Simulation summary

Q: What does DFT-HSE06 give for an Ag-for-Rh substitution in RhMoZrHf (space group P4mm) (1 out of 8)?
A: The ΔE_sub is 1.96 eV.

Task: estimate the DFT-PBEsol result for S substituting for O (site 1 of 3) in MgLa2HfO6 (space group P21/c) (1 in 24) (remark: doubtful: two programs disagree under PBEsol).
Answer: ΔE_sub 3.93 eV